DFT results

hexagonal Ru (elemental ruthenium) (P6₃/mmc), defect pair of copper and off-center fluorine, each replacing one ruthenium atom,, supercell size: 96 sites / r²SCAN (remark: not checked against measurements; may include binding to the vacancy beside F; only an order of magnitude, with no vibrational entropy) / log10 of the equilibrium association constant K = [XY]/([X][Y]) in dilute solution at 100 °C (pair and free-solute concentrations per host atom) 7.4 / log10 of the equilibrium association constant K = [XY]/([X][Y]) in dilute solution at 400 °C (pair and free-solute concentrations per host atom) 4.3